a missing oxygen atom near the interface of o-Hf0.5Zr0.5O2(100) on a-Al2O3 (at a depth of 0.0 Å in amorphous Al2O3 from interface 1, with 2 Al, 1 Hf and 1 Zr nearest neighbors) was studied in DFT-HSE06 (remark: one site in one model; one charge is only metastable; the glass itself may hold the carrier; this method missed its lab check; includes rebonding), where its vertical level above valence band of orthorhombic Hf0.5Zr0.5O2 (charge -2 to -1) equals 4.74 eV, its energy gained by relaxing the defect in charge state -1 from the geometry of charge state -2 equals 1.00 eV and its ΔQ between the relaxed geometries of charge states -1 and -2 equals 4.2 amu^½ Å. Within DFT-HSE06, a missing oxygen atom near the interface of o-Hf0.5Zr0.5O2(100) on a-SiO2 (1.8 Å into orthorhombic Hf0.5Zr0.5O2 from interface 2, site bonded to 1 Hf + 2 Zr) (remark: one site in one model; this method missed its lab check) is found to have a vertical level above valence band of orthorhombic Hf0.5Zr0.5O2 (charge +1 to 0) of 5.11 eV, an energy gained by relaxing the defect in charge state 0 from the geometry of charge state +1 of 1.08 eV, a vertical level above valence band of orthorhombic Hf0.5Zr0.5O2 (charge 0 to +1) of 2.90 eV, an energy gained by relaxing the defect in charge state +1 from the geometry of charge state 0 of 1.12 eV and a ΔQ between the relaxed geometries of charge states +1 and 0 of 3.2 amu^½ Å.